Simulation summary

1. W-for-Si substitution at the CSL interface of tetragonal MoSi₂(110) and TiN(111) (Ti-terminated), most stable site, one solute atom per 0.71 nm², matched at 4:9 surface cells, rotated by 0.1°, TiN strained by 0.9% and 0.6%: r2SCAN (remark: an idealized interface, with no sites tried inside the TiN) Voronoi volume of the W solute 14.7 Å³